DFT results

a-SiO$_2$ with a surface OH coverage of 4.1 per nm², reaction [C4H7O2]* + Mo(CO)6 → [C4H7O2]Mo(CO)5* + CO at a full inhibitor layer of butanoic acid (bound by nPrCOOH + OH* → C4H7O2* + H2O; 3.4 per nm²), less one molecule per cell,, 10 Pa gas pressure, 1.45 nm² cell by transition-state theory on ωB97M-V//r2SCAN+rVV10 (remark: not checked against measurements; a higher saddle may lie on the way; an unconfirmed saddle; one patch of a glass that a learned potential made; the slab has a lower form; with estimated vibrations) -> Arrhenius activation energy of the surface reaction starting from the adsorbed state at 250 °C 1.21 eV, log10[k(250 °C)/s⁻¹] for the adsorbed precursor state reacting 1.4, log10 of the rate constant of the reverse reaction in s⁻¹ at 250 °C 10.0, log10 of the reaction probability per surface collision at 250 °C -9.1
bare W(110), reaction [C5H4N]* + HfCp2Me2 → Me* + [C5H4N]Hf(C5H5)2Me* (HfCp2Me2 = bis(cyclopentadienyl)dimethylhafnium) at a full inhibitor layer of pyridine (bound by pyridine → C5H4N* + ½ H2; 4.7 per nm²), less one molecule per cell,, 1.48 nm² cell, gas at 10 Pa by transition-state theory on rev-vdW-DF2//r2SCAN+rVV10 (remark: not checked against measurements; from a constrained structure, not a true saddle; with estimated vibrations) -> Arrhenius activation energy of the surface reaction starting from the adsorbed state at 250 °C 1.85 eV, log10[k(250 °C)/s⁻¹] for the adsorbed precursor state reacting -7.8, log10 of the rate constant of the reverse reaction in s⁻¹ at 250 °C 1.9, log10 of forward reaction events per site per second at 250 °C, disregarding the reverse reaction -12.6
bare (111) face of copper, reaction BuCHCH2 → C6H11* + H* (by C-H scission; BuCHCH2 = 1-hexene), 10 Pa gas pressure, 0.88 nm² cell by transition-state theory on r2SCAN+rVV10 (remark: this method missed its lab check on sticking probabilities) -> Arrhenius activation energy of the surface reaction starting from the adsorbed state at 250 °C 0.75 eV, log10 of the pre-exponential factor for the reaction from the adsorbed state in s⁻¹ at 250 °C 12.7, log10[k(250 °C)/s⁻¹] for the adsorbed precursor state reacting 5.5, log10 of the rate constant of the reverse reaction in s⁻¹ at 250 °C 6.8, log10 of the reaction probability per surface collision at 250 °C -3.4
a-TiO$_2$ with a surface OH coverage of 4.1 per nm², reaction O-H* + Ru(C6H6)(chd) → O-Ru(C6H6)(chd·H)* (Ru(C6H6)(chd) = (benzene)(1,3-cyclohexadiene)ruthenium), 10 Pa gas pressure, 1.46 nm² cell by transition-state theory on HSE06-D3(BJ)//r2SCAN+rVV10 (remark: r2SCAN+rVV10 missed its lab check on sticking probabilities; a lower path may exist; one patch of a glass that a learned potential made) -> Arrhenius activation energy of the surface reaction starting from the adsorbed state at 250 °C 0.42 eV, log10[k(250 °C)/s⁻¹] for the adsorbed precursor state reacting 7.8, log10 of the rate constant of the reverse reaction in s⁻¹ at 250 °C 7.5, log10 of forward reaction events per site per second at 250 °C, disregarding the reverse reaction 4.1
amorphous HfO2 with 6.7 OH per nm², reaction O-H* + Hf(MeCp)2Me(OMe) → O-Hf(MeCp)2(OMe)* + CH4 (Hf(MeCp)2Me(OMe) = methoxo(methyl)bis(methylcyclopentadienyl)hafnium), 1.19 nm² cell, gas at 10 Pa by transition-state theory on rev-vdW-DF2//r2SCAN+rVV10 (remark: this method missed its lab check on sticking probabilities; a lower path may exist; one patch of a glass that a learned potential made; with estimated vibrations) -> Arrhenius activation energy of the surface reaction starting from the adsorbed state at 250 °C 0.81 eV, log10[k(250 °C)/s⁻¹] for the adsorbed precursor state reacting 2.8, log10 of the rate constant of the reverse reaction in s⁻¹ at 250 °C -7.9, log10 of the reaction probability per surface collision at 250 °C -4.9
TiN(100) (clean surface), reaction SiMe3(OMe) → C4H11OSi* + H* (by C-H scission, on the surface's metal atoms; SiMe3(OMe) = methoxytrimethylsilane), 10 Pa gas pressure, 1.16 nm² cell by transition-state theory on optB88-vdW//r2SCAN+rVV10 (remark: r2SCAN+rVV10 missed its lab check on sticking probabilities; with estimated vibrations) -> Arrhenius activation energy of the surface reaction starting from the adsorbed state at 250 °C 1.41 eV, log10[k(250 °C)/s⁻¹] for the adsorbed precursor state reacting -1.1, log10 of the rate constant of the reverse reaction in s⁻¹ at 250 °C 2.4, log10 of the reaction probability per surface collision at 250 °C -11.0
bare (0001) face of ruthenium, reaction Hf(NEtMe)4 → C12H31HfN4* + H* (by C-H scission; Hf(NEtMe)4 = tetrakis(ethylmethylamido)hafnium) at a full inhibitor layer of 3-hexyne (bound by hexyne → C6H9* + ½ H2; 3.2 per nm²), less one molecule per cell,, 10 Pa gas pressure, 1.57 nm² cell by transition-state theory on r2SCAN+rVV10 (remark: not checked against measurements; an unconfirmed saddle; with estimated vibrations) -> Arrhenius activation energy of the surface reaction starting from the adsorbed state at 250 °C 0.76 eV, log10 of the pre-exponential factor for the reaction from the adsorbed state in s⁻¹ at 250 °C 9.7, log10[k(250 °C)/s⁻¹] for the adsorbed precursor state reacting 2.5, log10 of the reaction probability per surface collision at 250 °C -11.7
non-crystalline Si$_3$N$_4$ with 4.3 surface NH$_2$ and 4.3 surface NH per square nanometer, reaction N-H* + HfCp(NMe2)3 → N-Hf(C5H5)(NMe2)2* + HNMe2 (HfCp(NMe2)3 = (cyclopentadienyl)tris(dimethylamido)hafnium) at a full inhibitor layer of acetic acid (bound by AcOH + NH2* → C2H3O2* + NH3; 4.3 per nm²), 10 Pa gas pressure, 1.16 nm² cell by transition-state theory on ωB97M-V//r2SCAN+rVV10 (remark: not checked against measurements; from a constrained structure, not a true saddle; its edge-sharing tetrahedra may be unusually reactive; one patch of a glass that a learned potential made; the slab has a lower form; with estimated vibrations) -> Arrhenius activation energy of the surface reaction starting from the adsorbed state at 250 °C 1.80 eV, log10[k(250 °C)/s⁻¹] for the adsorbed precursor state reacting -6.4, log10 of the reaction probability per surface collision at 250 °C -19.1
a-Al$_2$O$_3$ with a surface OH coverage of 7.2 per nm², reaction O-H* + WF6 → O-WF5* + HF at a full inhibitor layer of acetic acid (bound by AcOH + OH* → C2H3O2* + H2O; 5.4 per nm²), 10 Pa gas pressure, 1.11 nm² cell by transition-state theory on r2SCAN+rVV10 (remark: not checked against measurements; an unconfirmed saddle; one patch of a glass that a learned potential made; the reference layer relaxed to a lower form; the slab has a lower form; with estimated vibrations) -> Arrhenius activation energy of the surface reaction starting from the adsorbed state at 400 °C 2.47 eV, log10 of the pre-exponential factor for the reaction from the adsorbed state in s⁻¹ at 400 °C 13.3, log10[k(400 °C)/s⁻¹] for the adsorbed precursor state reacting -5.2, log10 of the reaction probability per surface collision at 400 °C -19.6
bare C54-phase TiSi$_2$(001), reaction Hf(NMe2)4 → C8H23HfN4* + H* (by C-H scission; Hf(NMe2)4 = tetrakis(dimethylamido)hafnium) at a full inhibitor layer of butanal (bound by butanal → C4H7O* + H*; 3.8 per nm²), 10 Pa gas pressure, 1.57 nm² cell by transition-state theory on r2SCAN+rVV10 (remark: not checked against measurements; an unconfirmed saddle; the inhibitors move aside, over an unknown barrier; the slab has a lower form; with estimated vibrations) -> Arrhenius activation energy of the surface reaction starting from the adsorbed state at 250 °C 1.02 eV, log10 of the pre-exponential factor for the reaction from the adsorbed state in s⁻¹ at 250 °C 8.1, log10[k(250 °C)/s⁻¹] for the adsorbed precursor state reacting -1.7, log10 of the reaction probability per surface collision at 250 °C -12.4
bare (110) face of molybdenum, reaction Ru(EtCp)2 → C14H17Ru* + H* (by C-H scission; Ru(EtCp)2 = bis(ethylcyclopentadienyl)ruthenium) at a full inhibitor layer of aniline (bound by aniline → C6H6N* + ½ H2; 2.6 per nm²), less one molecule per cell,, 10 Pa gas pressure, 1.54 nm² cell by transition-state theory on r2SCAN+rVV10 (remark: not checked against measurements; with estimated vibrations) -> Arrhenius activation energy of the surface reaction starting from the adsorbed state at 250 °C 0.11 eV, log10 of the pre-exponential factor for the reaction from the adsorbed state in s⁻¹ at 250 °C 13.1, log10[k(250 °C)/s⁻¹] for the adsorbed precursor state reacting 12.0, log10 of the rate constant of the reverse reaction in s⁻¹ at 250 °C 2.2, log10 of the reaction probability per surface collision at 250 °C 0.0
amorphous MoO$_3$ with 4.1 × 10¹⁴ OH/cm² (model of Mo native oxide), reaction OH* + H2 → H* + H2O, 10 Pa gas pressure, 1.46 nm² cell by transition-state theory on r2SCAN+rVV10 (remark: this method missed its lab check on barriers; a higher saddle may lie on the way; a lower path may exist; one patch of a glass that a learned potential made) -> Arrhenius activation energy of the surface reaction starting from the adsorbed state at 250 °C 1.32 eV, log10 of the pre-exponential factor for the reaction from the adsorbed state in s⁻¹ at 250 °C 11.0, log10[k(250 °C)/s⁻¹] for the adsorbed precursor state reacting -1.7, log10 of the rate constant of the reverse reaction in s⁻¹ at 250 °C 12.4, log10 of the reaction probability per surface collision at 250 °C -17.9